crystal  space group  system  method  remark  result  measured
rhombohedral Cu3Se2  R32, No. 155  -  BLYP  -  average DOS within approximately ±0.2 eV of the Fermi level 0.875 states/eV per atom  -
orthorhombic Ti6HfNb2In3  Cmmm, No. 65  biaxial ε_∥ = +2.4%, (001) plane  rev-vdW-DF2  -  average DOS within approximately ±0.4 eV of the Fermi level 1.253 states/eV per atom  -
tetragonal MnCo5P  P4/mmm, No. 123  -  hybrid DFT (HSE06)  doubtful  V/N 12.6 A^3/atom  -
Al4AsSb3  Pmm2  on the lattice of Ga4AsSb3  hybrid DFT (HSE06)  -  calculated band-gap energy 1.48 eV  -
rhombohedral Hg5SSe4  R3m, No. 160  -  PET-OMat-S (machine-learned potential)  -  bulk modulus K 42 GPa  -
orthorhombic InAl3AsP3  Amm2, No. 38  -  DFT-PBEsol  -  calculated lowest direct bandgap 1.046 eV  -
rhombohedral CdLa2SiO6  R-3, No. 148  -  hybrid DFT (HSE06)  -  calculated lowest direct bandgap 5.840 eV  -
tetragonal LaAu2Ga2  I4/mmm, No. 139  -  DFT-PBEsol  without LO-TO splitting  highest phonon wavenumber at q = 0 (without LO–TO splitting) 229 cm^-1  -
hexagonal close-packed nickel  -  -  PBEsol+DMFT  -  largest long-lived d-shell local moment in the paramagnetic state 0.338 μ_B; maximum equal-time d-shell moment 1.041 μ_B; quasiparticle mass enhancement 1/Z 2.330  -
orthorhombic yttrium scandate (YScO3)  Imma, No. 74  -  DD-r²SCANH  -  calculated band-gap energy 6.19 eV  YScO3 (phase not stated): band gap = 5.8 eV (film, co-sputtered on Ge)
tetragonal Ni2CuIn  P4/mmm, No. 123  -  HSE12s  -  calculated band-gap energy 0.00 eV  -
monoclinic Sc6Bi2SbS3  C2/m, No. 12  ε_[010] = -1.6%, uniaxial  MACE-MPA-0 (machine-learned potential)  -  lowest zone-center optical phonon frequency (negative if imaginary) 65.48 cm^-1  -